DFT results

When a sheet of MgI2 is calculated with DFT-PBEsol, the E_vac − E_VBM is 6.4 eV.